| Crystal | System | Theory | Remark | Result |
|---|---|---|---|---|
| amorphous phase of In-Ga-Zn-O with 1:3:6 cation stoichiometry | O atom (bonded to 1 Ga and 2 Zn; 3.30 Å from the defect) at an O vacancy (charge 0; the missing O was bonded to 1 Ga and 3 Zn; nearest metals Zn at 1.5 Å, Ga at 1.6 Å, Zn at 2.0 Å, Zn at 2.7 Å and Zn at 3.5 Å) | LAK on r2SCAN geometries | such values missed their lab check; a learned potential made the glass | nuclear quadrupole coupling constant C_Q of ¹⁷O 3.94 MHz |
| amorphous indium zinc oxide with an atomic In:Zn ratio of 5:1 | O atom (bonded to 4 In; 2.87 Å from the defect) at an O vacancy (charge 0; the missing O was bonded to 1 In and 2 Zn; nearest metals Zn at 1.6 Å, Zn at 1.6 Å, In at 1.8 Å, In at 3.1 Å and In at 3.6 Å) | LAK on r2SCAN geometries | such values missed their lab check; a learned potential made the glass | nuclear quadrupole coupling constant C_Q of ¹⁷O -1.43 MHz |
| amorphous phase of In-Ga-Zn-O with 1:2:1 cation stoichiometry | O atom (bonded to 1 In and 2 Ga; 2.78 Å from the defect) at an O vacancy (charge +2; the missing O was bonded to 2 Ga and 1 Zn; nearest metals Zn at 2.1 Å, Ga at 2.3 Å, Ga at 2.9 Å, Ga at 3.0 Å and Zn at 3.7 Å) | r2SCAN meta-GGA | such values missed their lab check; a learned potential made the glass | nuclear quadrupole coupling constant C_Q of ¹⁷O 4.03 MHz; quadrupolar asymmetry 0.52 |
| amorphous gallium zinc oxide with an atomic Ga:Zn ratio of 2:1 | O atom (bonded to 3 Ga; 3.50 Å from the defect) at an O vacancy (charge 0; the missing O was bonded to 2 Ga and 2 Zn; nearest metals Zn at 2.1 Å, Ga at 2.2 Å, Ga at 2.2 Å, Zn at 2.3 Å and Ga at 3.5 Å) | HSE06 on r2SCAN geometries | such values missed their lab check; a learned potential made the glass | nuclear quadrupole coupling constant C_Q of ¹⁷O 6.60 MHz |